Calculated properties

compound & space group & system & theory & work function Φ [eV] \\
\hline
ScB12 & Fm-3m & (110) surface & DFT (PBEsol) & 4.12 \\
Zr$_{3}$Mg & No. 221 & (111) face & r2SCAN meta-GGA & 4.01 \\
PtZrSi & No. 62 & (013) face & r2SCAN meta-GGA & 4.22 \\
CuAl2-type dimanganese boride & - & (332) face & r2SCAN meta-GGA & 4.46 \\